Calculated properties

Ag2BeGeS4 (I-4) by ensemble Monte Carlo (on r2SCAN's valleys corrected by HSE06) -> percentage fall in electron velocity from its maximum on doubling the field 19 %, maximum electron drift velocity 1.34 10⁷ cm/s, E-field to attain 90% of max. electron velocity 43 kV/cm, μe along the field (Monte Carlo) 480 cm² V⁻¹ s⁻¹, average carrier energy for electrons under a 20 kV/cm applied field 0.052 eV, transient electron drift velocity averaged over the initial 50 nm at 20 kV/cm 0.64 10⁷ cm/s
pyrite-type MgSe2 by ensemble Monte Carlo (on r2SCAN's valleys corrected by HSE06) -> percentage fall in electron velocity from its maximum on doubling the field 8 %, maximum electron drift velocity 0.48 10⁷ cm/s, E-field to attain 90% of max. electron velocity 380 kV/cm, μe along the field (Monte Carlo) 25 cm² V⁻¹ s⁻¹, average carrier energy for electrons under a 100 kV/cm applied field 0.0472 eV, transient electron drift velocity averaged over the initial 50 nm at 100 kV/cm 0.20 10⁷ cm/s